{"compound": "amorphous InGaZnO_x (In/Ga/Zn molar ratio 1/3/2)", "system": "O atom (neighbours Ga at 1.83 Å (which has 4 O), Ga at 1.89 Å (4 O), Zn at 2.01 Å (4 O)), defect-free, quenched sample 4, 1 eV broadening, energy scale calibrated to ZnO's measured peak", "method": "r2SCAN with a full core hole", "remark": "not checked against measurements; a learned potential made the glass", "O K-edge XAS peak cross-section (1st of 2 peaks) [Mb]": 1.03, "O K-edge absorption cross section at the 2nd of 2 peaks [Mb]": 1.10}
{"compound": "β-SiC", "system": "Fe-on-Si substitution, charge -1, 5 unpaired electrons, no free-carrier scattering, 1e20 defects/cm³", "method": "PBEsol (partly with r2SCAN force constants) + T-matrix and Boltzmann transport", "remark": "the same calculation in r2SCAN missed its lab check on dopants that give free carriers; the defect's scattering is probably a little low; leaves out scattering by the defect's spin or reorientation", "average phonon-defect scattering rate at 2 THz due to force-constant changes only [ns⁻¹]": 0.066, "average phonon-defect scattering rate at 3 THz due to force-constant changes only [ns⁻¹]": 0.35, "average phonon-defect scattering rate at 4 THz due to force-constant changes only [ns⁻¹]": 1.2, "average phonon-defect scattering rate at 6 THz due to force-constant changes only [ns⁻¹]": 11, "average phonon-defect scattering rate at 8 THz due to force-constant changes only [ns⁻¹]": 75, "average phonon-defect scattering rate at 12 THz due to force-constant changes only [ns⁻¹]": 67}
{"compound": "wurtzite GaN with Y on 16.7% of the cation sites", "system": "stress-free, one quasi-random Ga40Y8N48 cell, single domain", "method": "HSE06 hybrid DFT", "remark": "the same calculation in r2SCAN+rVV10 missed its lab check", "piezoelectric strain coefficient d33 [pm/V]": 7.3, "piezoelectric strain coefficient d31 [pm/V]": -3.3, "piezoelectric strain coefficient d15 [pm/V]": -4.1, "effective thin-film piezoelectric constant d33,f, clamped in plane, along c [pm/V]": 4.73}
{"compound": "Si-H cleavage reaction between F⁻(aq) and the Si(GeH₃)F₂-H cluster model of SiGe", "system": "3 further explicit waters, etchant at 1 mol/L, associative path", "method": "ωB97M-V/SMD//B3LYP-D4", "remark": "this method missed its lab check; no saddle was found, so a constrained structure stands in for it", "Eel(TS1, Si-F formation) − Eel(separated reactants) [kJ/mol]": -25.8}
{"compound": "Si_ad on Si-terminated C40-NbSi₂(10-11)", "system": "ideal cut", "method": "DFT (PBEsol)", "remark": "the same calculation in r2SCAN missed its lab check on pure metals' adatoms; its lowest form is Si vacancy plus 2 × Si adatom; a lower path may exist; may depend on the cell's size; may not be converged with the cell's size; uses lower magnetic states in which it wasn't relaxed; another, rearranged cut of this plane is lower; this ideal face wouldn't be stable in equilibrium", "migration energy along [010] [eV]": 0.56, "migration energy in the [010] direction referenced to the lowest metastable state on the path [eV]": 0.39, "barrier height for migration crosswise to [010] [eV]": 0.81, "Em across [010] (from the lowest metastable state on the path) [eV]": 0.59, "relative saddle energy (path ⊥ [010], unreconstructed defect taken as zero) [eV]": 0.63}
{"compound": "the reaction CHNH* → HCN* + H* on Mo(110)", "method": "optB88-vdW//rev-vdW-DF2", "remark": "the same calculation in rev-vdW-DF2 missed its lab check", "transition-state energy relative to the adsorbed reactant [eV]": 1.11}
{"compound": "polar orthorhombic (Pca21) Hf0.5Zr0.5O2", "system": "(001) film at +3% biaxial strain, one quasi-random Hf16Zr16O64 cell, single domain, axis 1 the long one and 3 along the polarization as counted from fluorite", "method": "r2SCAN+rVV10", "remark": "not checked against measurements", "effective thin-film piezoelectric coefficient d33,f (substrate-clamped, along the surface normal) [pm/V]": -7.51}
{"compound": "reaction Ru(CH3)Cp(CO)2* + O* → Ru(CH2)Cp(CO)2* + OH* on Ru(0001)", "method": "r2SCAN+rVV10//rev-vdW-DF2", "remark": "the same calculation in rev-vdW-DF2 missed its lab check", "activation energy relative to the separately adsorbed reactants [eV]": 1.38}
{"compound": "RhF5 adsorbed on Al/Rh-terminated RhAl(110)", "method": "detailed balance with unit sticking on RPBE//rev-vdW-DF2", "remark": "the same calculation in rev-vdW-DF2 missed its lab check on binding energies", "log10(kd/s⁻¹) for desorption at 200 °C": -47.0, "log10(kd/s⁻¹) for desorption at 300 °C": -36.0, "log10(kd/s⁻¹) for desorption at 400 °C": -28.2}
{"compound": "gaseous ZrEtCl3", "system": "name: trichloro(ethyl)zirconium", "method": "ωB97M-V//ωB97X-D3(BJ)", "cation relaxation energy (E_relaxed − E_neutral geometry) [eV]": -0.82, "ΔE_relax (anion, neutral geometry → anion geometry) [eV]": -0.54}
{"compound": "a-InGaZnO₄ (low density, 5.53 g/cc)", "system": "O atom (bonded to 1 In and 2 Zn; 1.88 Å from the defect) at interstitial H (charge -1; as a hydroxyl; nearest metals Zn at 2.3 Å, In at 2.5 Å, In at 2.6 Å, In at 3.0 Å and Ga at 3.5 Å)", "method": "HSE06 on r2SCAN geometries", "remark": "such values missed their lab check; a learned potential made the glass; metals trap two of the electrons, and in HSE06 such forms are almost never as stable as charge +1; includes a lasting rearrangement of the glass", "¹⁷O quadrupole coupling C_Q (eQV_zz/h) [MHz]": 3.65}
{"compound": "tetragonal P4mm BaTiO₃(001) slab between two Co-terminated CoAl(001) contacts held at the same potential", "system": "17 cation planes thick, ending in TiO2, CsCl-type CoAl strained to fit the film, abrupt single-domain model", "method": "r2SCAN+rVV10", "remark": "the same calculation in HSE06 missed its lab check; carriers spilled into the film in r2SCAN+rVV10, so barriers and fields reflect a pinned band edge, not the interface", "electron barrier height for polarization directed away from the interface [eV]": 0.54, "φBn at the interface where P points from the film into the electrode [eV]": -0.06, "hole SBH at the interface on the tail side of the polarization vector [eV]": 1.67, "hole barrier height for polarization directed toward the interface [eV]": 2.27}
{"compound": "α-Al2O3", "space_group": "R-3c", "system": "interstitial Co, net spin 2 μB at charge +3 and 3 μB at charge +2, in a metastable form at charge +3", "method": "DD-r2SCAN", "remark": "a lower electronic state was found; such values missed their lab check", "emission bandwidth at 0 K for electron capture by a center of charge +3 [eV]": 0.88}
{"compound": "H atom transfer from adsorbed CH₃CH₂CH₃ to the Si-terminated Mo₃Si(110) surface, leaving CH₃CH₂CH₂*", "method": "r2SCAN+rVV10//rev-vdW-DF2", "remark": "the same calculation in rev-vdW-DF2 missed its lab check; the barrier may be too low, as DFT didn't follow the whole path", "transition-state energy relative to the adsorbed reactant [eV]": 1.18, "ETS − E(gas-phase reactant) [eV]": 0.79}
{"compound": "SiHI2 adsorbed on Si-terminated tetragonal MoSi2(112) precovered with 12.1 O per nm²", "system": "1.24 nm² cell", "method": "RPBE//rev-vdW-DF2", "remark": "the same calculation in rev-vdW-DF2 missed its lab check on clean surfaces; the surface itself rearranges; the layer has a lower arrangement that the search missed; may include a further rebuilding of the surface", "ΔEf (vs. HI(g), SiH₄(g), H₂(g)) [eV]": -0.79}
{"compound": "the aqueous conversion of [In(C6H4O2)2(H2O)2]⁻ (octahedral, singlet, ligand bound by 4 phenolic O) to [In(C6H4O2)2(H2O)]⁻ (square pyramidal, singlet, ligand bound by 4 phenolic O)", "system": "balanced by liquid water; ligand, in any protonation state: catecholate", "method": "ωB97M-V/SMD//B3LYP-D4 with no outer waters", "remark": "not checked against measurements", "change in standard Gibbs free energy at 25 °C [kJ/mol]": 8.9}